{"compound": "tetragonal UAsS", "space_group": "P4/nmm, No. 129", "method": "DFT (PBEsol)", "formation enthalpy [eV per atom]": -1.12}
{"compound": "monoclinic ZnCuBS3", "space_group": "Cc, No. 9", "method": "HSEsol", "formation enthalpy [eV per atom]": -0.64}
{"compound": "monoclinic PdCu2Cl6", "space_group": "C2/m, No. 12", "method": "r2SCAN+rVV10", "formation enthalpy [eV per atom]": -0.75}
{"compound": "tetragonal NbSiSe", "space_group": "P4/nmm, No. 129", "method": "r2SCAN meta-GGA", "formation enthalpy [eV per atom]": -0.75}
{"compound": "TaNCl", "space_group": "P21/m", "method": "r2SCAN+rVV10", "formation enthalpy [eV per atom]": -1.44}
{"compound": "rhombohedral CuSrF6", "space_group": "R-3m, No. 166", "method": "r2SCAN meta-GGA", "formation enthalpy [eV per atom]": -2.43}
{"compound": "cubic CdSr2Ge", "space_group": "Fm-3m, No. 225", "method": "r2SCAN meta-GGA", "formation enthalpy [eV per atom]": -0.50}
{"compound": "monoclinic SrP2O4F4", "space_group": "C2/c, No. 15", "method": "r2SCAN+rVV10", "formation enthalpy [eV per atom]": -2.96}
{"compound": "Lu3Ni2TaO9", "space_group": "P21/c", "method": "r2SCAN+U", "formation enthalpy [eV per atom]": -3.05}
{"compound": "Ta6Cu4Al3", "space_group": "C2/m", "method": "DFT (PBE)", "formation enthalpy [eV per atom]": -0.22}
{"compound": "CsTl4F5", "space_group": "P-1", "method": "r2SCAN meta-GGA", "formation enthalpy [eV per atom]": -2.03}
{"compound": "orthorhombic TaCsB2O6", "space_group": "Pmn2_1, No. 31", "method": "DFT (PBE)", "formation enthalpy [eV per atom]": -2.59}
{"compound": "orthorhombic VFeRb2O5", "space_group": "P2_12_12_1, No. 19", "method": "r2SCAN meta-GGA", "formation enthalpy [eV per atom]": -2.23}
{"compound": "rhombohedral AgNbO3 (silver metaniobate)", "space_group": "R3, No. 146", "method": "r2SCAN meta-GGA", "formation enthalpy [eV per atom]": -2.08}
{"compound": "rhombohedral In2Co3S2", "space_group": "R-3m, No. 166", "method": "DFT (PBE)", "formation enthalpy [eV per atom]": -0.32}
{"compound": "trigonal AlPt2KO6", "space_group": "P-31m, No. 162", "method": "r2SCAN+rVV10", "formation enthalpy [eV per atom]": -1.54}
{"compound": "kesterite-type CZGeS", "method": "HSEsol", "formation enthalpy [eV per atom]": -0.61}
{"compound": "cubic AlLi2Ge", "space_group": "Fm-3m, No. 225", "method": "r2SCAN meta-GGA", "formation enthalpy [eV per atom]": -0.16}
{"compound": "cubic RbPN2", "space_group": "Fd-3m, No. 227", "method": "r2SCAN meta-GGA", "formation enthalpy [eV per atom]": -0.59}
{"compound": "Ni(NH3)2I2", "space_group": "Imm2", "method": "r2SCAN+rVV10", "formation enthalpy [eV per atom]": -0.41, "experimental value": "Ni(NH3)2I2 (phase not stated): formation enthalpy = -350 kJ/mol (single crystal)"}
{"compound": "cubic CoB (cobalt monoboride)", "space_group": "Pm-3m, No. 221", "method": "DFT (PBE)", "formation enthalpy [eV per atom]": -0.12}
{"compound": "LiCuFeF6", "space_group": "P42nm", "method": "DFT (PBE)", "formation enthalpy [eV per atom]": -2.11}
{"compound": "triclinic NiVO(OH)4·H2O", "space_group": "P1, No. 1", "method": "DFT (PBEsol)", "formation enthalpy [eV per atom]": -1.29}
{"compound": "triclinic ReMnO4", "space_group": "P-1, No. 2", "method": "r2SCAN meta-GGA", "formation enthalpy [eV per atom]": -1.84}
{"compound": "K2Pt", "space_group": "P63/mmc", "method": "r2SCAN meta-GGA", "formation enthalpy [eV per atom]": -0.01}
{"compound": "rhombohedral ScHo3O6", "space_group": "R-3, No. 148", "method": "DFT (PBE)", "formation enthalpy [eV per atom]": -3.59}
{"compound": "hexagonal Ca5Sb3", "space_group": "P6_3/mcm, No. 193", "method": "r2SCAN+rVV10", "formation enthalpy [eV per atom]": -1.19}
{"compound": "Cs2Cu2TiS4", "space_group": "P42/mcm", "method": "DFT (PBE)", "formation enthalpy [eV per atom]": -1.08}
{"compound": "triclinic MoCrO4", "space_group": "P1, No. 1", "method": "r2SCAN+U", "formation enthalpy [eV per atom]": -2.13}
{"compound": "hexagonal Pt2YGe", "space_group": "P6_3/mmc, No. 194", "method": "r2SCAN+rVV10", "formation enthalpy [eV per atom]": -1.03}
{"compound": "Hg5S3", "space_group": "C2", "method": "HSE06+D3", "formation enthalpy [eV per atom]": -0.14}
{"compound": "cubic PbCa3Se4", "space_group": "Pm-3m, No. 221", "method": "r2SCAN meta-GGA", "formation enthalpy [eV per atom]": -1.90}